Simulation summary

Ni6Au3ZnCu2 (C2/m, monoclinic) was studied in DFT-PBEsol, where its ΔEf equals 0.01 eV per atom.
BeZn4S3Se2 (R3m) was studied in vdW-DF2, where its ΔEf equals -0.88 eV per atom.
Sn5C3 (I-42m) was studied in PET-OMat-S+D3(BJ) (machine-learned potential), where its ΔEf equals 0.80 eV per atom.
Ca5P8 (C2/m, monoclinic) was studied in optPBE-vdW, where its ΔEf equals -1.00 eV per atom.
Within optB88-vdW, WRuCo2 (P4/mmm, tetragonal) is found to have a ΔEf of -0.05 eV per atom.
AgCu2VSe4 (P-42m, tetragonal) was studied in DFT-r2SCAN, where its ΔEf equals -0.52 eV per atom.
In3Ga5Se5S3 (P3m1) was studied in r2SCAN+rVV10 (remark: doubtful: it includes the strain energy of another functional's geometry), where its ΔEf equals -0.68 eV per atom.
Within r2SCAN+rVV10, Na2ScMnSe4 (P2/m) (remark: doubtful: it includes the strain energy of another functional's geometry) is found to have a ΔEf of -1.42 eV per atom.
Within PET-OMAD-S (machine-learned potential), KNa2Cu3P2 (R-3m, rhombohedral) is found to have a ΔEf of -0.33 eV per atom.
half-Heusler YPdSb (F-43m) was studied in TPSS, where its ΔEf equals -1.10 eV per atom.
Within DFT-PBEsol, Mo2IrNi (P4/mmm, tetragonal) is found to have a ΔEf of -0.16 eV per atom.
MgCdZnS3 (P1, triclinic) was studied in MACE-MPA-0+D3(BJ) (machine-learned potential), where its ΔEf equals -1.01 eV per atom.
LiSe8 (C2/m) was studied in rVV10, where its ΔEf equals -0.08 eV per atom.
Within PET-MAD-S 1.6 (machine-learned potential), Sn7S2SeTe4 (R3m, rhombohedral) is found to have a ΔEf of -0.32 eV per atom.
Within WC, In2PBi (I-42d) is found to have a ΔEf of -0.04 eV per atom.
GaB4P5 (R3m, rhombohedral) was studied in AM05 (remark: doubtful: it includes the strain energy of another functional's geometry), where its ΔEf equals -0.26 eV per atom.
ZrPtIn (P6_3/mmc, hexagonal) was studied in MS0, where its ΔEf equals -0.87 eV per atom.
Ag2Cu2TiS4 (I-42m, tetragonal) was studied in WC (remark: doubtful: it includes the strain energy of another functional's geometry), where its ΔEf equals -0.56 eV per atom.
Within DFT-r2SCAN, TaV2MoO6 (R3, rhombohedral) (remark: doubtful) is found to have a ΔEf of -2.47 eV per atom.
Ta2NbSiC4 (P3m1, trigonal) was studied in DFT-HSE06, where its ΔEf equals 0.00 eV per atom.
Within DFT-r2SCAN, TaVGe2Si2 (Amm2, orthorhombic) is found to have a ΔEf of -0.19 eV per atom.
Within DFT (LDA), MgHgS2 (R-3m, rhombohedral) is found to have a ΔEf of -0.89 eV per atom.
Within PET-OMat-S (machine-learned potential), Mg4STe3 (Pmn2_1, orthorhombic) is found to have a ΔEf of -1.00 eV per atom.
Within DFT (LDA), In2B3P4As (R3m, rhombohedral) is found to have a ΔEf of -0.08 eV per atom.